{"formula": "CuZrSiAs", "sg": "P4/nmm", "case": "As-site Sn, substitution level 1/8", "xc": "DFT (PBEsol)", "density of states N(E) averaged over approximately EF ± 0.4 eV [states/eV per atom]": 0.215}
{"formula": "MoWC2", "sg": "P-3m1", "xc": "DFT (LDA)", "density of states N(E) averaged over approximately EF ± 0.4 eV [states/eV per atom]": 0.304}